According to DFT (r2SCAN), Al₂Cu₅Pd (112) [P4̄m2, #115] has a workfunction of 4.86 eV.
According to DFT (r2SCAN), Mo₂W₂V (001) [C2/m, #12] has a workfunction of 3.95 eV.
At the DFT (r2SCAN) level, α-Ta₃P (210) shows a workfunction of 3.64 eV.
According to DFT (r2SCAN), Al₃Sc₇ (013) [Immm, #71] has a workfunction of 3.09 eV.
At the DFT (r2SCAN) level, Ac₄N₃ (0001) [R3̄m, #166] shows a workfunction of 3.54 eV.
At the DFT (r2SCAN) level, FeNdGe₂ (010) [P2₁/m, #11] shows a workfunction of 4.05 eV.
According to r²SCAN+rVV10, Cd₂Na₁₃ (113) [P1̄, #2] has a workfunction of 2.94 eV.
At the r²SCAN+rVV10 level, AuCa (010) [Cmcm, #63] shows a workfunction of 2.76 eV.
According to DFT (r2SCAN), the (010) surface of La2Cu2Sn [Cmmm] has a workfunction of 4.25 eV.
At the DFT (r2SCAN) level, PrGeSi (015) [Imma, #74] shows a workfunction of 3.66 eV.
At the DFT-PBEsol level, Ni₄Ca₃Si₄ (100) [Immm, #71] (NM calculation) shows a workfunction of 3.80 eV.
At the DFT (r2SCAN) level, ZrHf₂N₂ (011̄5) [R3̄m, #166] shows a workfunction of 3.30 eV.
At the DFT (r2SCAN) level, Ir₂RuTe₆ (001) [C2/m, #12] shows a workfunction of 4.66 eV.
At the r²SCAN+rVV10 level, GaLaGeH (112̄0) [P3m1, #156] shows a workfunction of 3.61 eV.
According to DFT-PBEsol, Tl₂Ho₅Sb₂ (401) [Cmce, #64] has a workfunction of 3.65 eV.
At the DFT-PBEsol level, the (201) surface of Sm3NiSi2 [Pnma] (no spin) shows a workfunction of 3.40 eV.